## ordered BeZn₂Te₀.₅Se₂.₅ (space group Cm, #8)
DFT (PBEsol) results
remark: doubtful
⟨ε_∞⟩: 7.245
mean long-wavelength refractive index: 2.692

## PtLi₂Br₆ (space group P-31m, #162)
DFT-LDA results
⟨ε_∞⟩: 4.412
mean long-wavelength refractive index: 2.100